[r2SCAN] F on O's site in amorphous In-Ga-Zn oxide (In:Ga:Zn = 2:1:1), at an O site originally bonded to In at 2.02 Å, In at 2.06 Å, In at 2.12 Å (remark: a learned potential made the glass; not checked against measurements; one site in one model): Fermi level, counted upwards from the conduction band minimum, at which the ion takes two electrons and parts into a neutral O vacancy and a distant ion (charge +1) = 0.70 eV
[HISS] O-site F dopant in a-InGaZnO4 (3 K/ps quench), O site with Ga–O = 1.85 Å and Zn–O = 2.03, 2.07, 2.09 Å before defect formation (remark: a learned potential made the glass; not checked against measurements; one site in one model): Fermi level, counted upwards from the conduction band minimum, at which the ion takes two electrons and parts into a neutral O vacancy and a distant ion (charge +1) = 0.58 eV